{"compound": "monoclinic K2Cd2OSe2", "space_group": "C2/m", "system": "+3% biaxial strain in the (010) plane", "method": "MS-PBEl", "energy difference ΔE with respect to the unstrained lattice [meV per atom]": 6.973, "mean in-plane stress σ∥ (positive = tensile) [GPa]": 1.364}
{"compound": "GeSi5", "space_group": "Imm2", "system": "+3% uniaxial strain along [001]", "method": "r2SCAN", "energy difference ΔE with respect to the unstrained lattice [meV per atom]": 7.591, "longitudinal stress in uniaxial tension (+) or compression (−) [GPa]": 4.058}
{"compound": "Cu2HgSiSeTe3", "space_group": "Cm", "system": "-3.6% uniaxial strain along [100]", "method": "PBEsol", "energy difference ΔE with respect to the unstrained lattice [meV per atom]": 6.570, "longitudinal stress in uniaxial tension (+) or compression (−) [GPa]": -2.261}
{"compound": "tetragonal PbTiO3", "system": "+2% biaxial strain in the (110) plane", "method": "r2SCAN", "energy difference ΔE with respect to the unstrained lattice [meV per atom]": 6.039, "mean in-plane stress σ∥ (positive = tensile) [GPa]": 3.530}
{"compound": "trigonal Al2BP2As", "space_group": "P3m1", "system": "+1% biaxial strain in the (0001) plane", "method": "PET-MAD-S 1.6+D3(BJ) (machine-learned potential)", "energy difference ΔE with respect to the unstrained lattice [meV per atom]": 2.304, "mean in-plane stress σ∥ (positive = tensile) [GPa]": 1.998}
{"compound": "rhombohedral B4PAsSb2", "space_group": "R3m", "system": "+0.5% uniaxial strain along [11-20]", "method": "r2SCAN", "energy difference ΔE with respect to the unstrained lattice [meV per atom]": 0.310, "longitudinal stress in uniaxial tension (+) or compression (−) [GPa]": 1.283}
{"compound": "cubic PdMn7", "space_group": "Fm-3m", "system": "-1% biaxial strain in the (001) plane", "method": "SevenNet-l3i5 (machine-learned potential)", "energy difference ΔE with respect to the unstrained lattice [meV per atom]": 1.525, "mean in-plane stress σ∥ (positive = tensile) [GPa]": -2.249}
{"compound": "orthorhombic GaTaO4", "space_group": "Cmmm", "system": "+3% uniaxial strain along [100], other dimensions held", "method": "rSCAN", "energy difference ΔE with respect to the unstrained lattice [meV per atom]": 16.59, "longitudinal stress in uniaxial tension (+) or compression (−) [GPa]": 16.41}
{"compound": "rhombohedral Cu3VS3Se", "space_group": "R3m", "system": "+1.5% uniaxial strain along [11-20]", "method": "r2SCAN", "energy difference ΔE with respect to the unstrained lattice [meV per atom]": 0.839, "longitudinal stress in uniaxial tension (+) or compression (−) [GPa]": 0.896}
{"compound": "rhombohedral GeSi6C", "space_group": "R3m", "system": "+1.6% uniaxial strain along [1-100]", "method": "HSEsol", "energy difference ΔE with respect to the unstrained lattice [meV per atom]": 2.375, "longitudinal stress in uniaxial tension (+) or compression (−) [GPa]": 2.697}
{"compound": "YbHgSn", "space_group": "P63mc", "system": "+2% biaxial strain in the (0001) plane, other dimensions held", "method": "r2SCAN+SOC", "energy difference ΔE with respect to the unstrained lattice [meV per atom]": 9.897, "mean in-plane stress σ∥ (positive = tensile) [GPa]": 2.825}
{"compound": "4H-Ge", "system": "-0.8% uniaxial strain along [11-20]", "method": "LDA", "energy difference ΔE with respect to the unstrained lattice [meV per atom]": 0.553, "longitudinal stress in uniaxial tension (+) or compression (−) [GPa]": -0.961}